Calculated properties

PBEsol gives AgAuBInS4 (I-4, No. 82) an electron band mass of 0.12 m0.
HSE06 predicts that MnOZr3 (Pm-3m, No. 221) has a computed band gap of 0.00 eV.
r2SCAN+D3(BJ) gives Mg3S4Sr (P4/mmm, No. 123) a formation energy from the elements of -1.84 eV/atom.
HSE06+D3(BJ) gives S6SnTaZr (P3m1, No. 156) a DOS near EF (about ±0.2 eV) of 0.223 states/eV per atom.
HSE06 gives La3Rb3S3SeTe2 (Cm, No. 8) a computed lowest direct band-gap energy E_dir of 2.984 eV and a hole conductivity effective mass (directional harmonic mean) of 0.682 m0.
r2SCAN+SOC gives Al5AsP2Sb2 (R3m, No. 160) a hole conductivity effective mass (directional harmonic mean) of 0.267 m0.
LDA predicts that AlCTa2 MAX phase (P6_3/mmc, No. 194) (-3% (11-20) biaxial strain) has a DOS near EF (about ±0.2 eV) of 0.307 states/eV per atom.
LDA predicts that AsBa4P11 (P1, No. 1) (remark: doubtful) has an electron band mass of 0.68 m0.
PBEsol predicts that MoWGe4 (Cmmm) has a cell volume per atom of 14.9 Å³ per atom.
r2SCAN gives AgCu2Hf3 (P4/mmm, No. 123) a computed band gap of 0.00 eV.
r2SCAN predicts that AlGaO8Sb2 (P2, No. 3) (-0.5% (001) biaxial strain) has a length of lattice vector a of 4.479 Å, a unit cell dimension b of 5.478 Å, a lattice constant c of 4.995 Å, a crystal density of 6.344 g/cm3, an avg. NN distance rNN of 1.928 Å and a shortest center-to-vertex distance in the O coordination polyhedron of 1.897 Å.
rVV10 gives F6NO2P (Cmmm, No. 65) (under 2 GPa) a frequency of the lowest Γ-point optical mode (negative values denote imaginary frequencies) of 10.82 1/cm.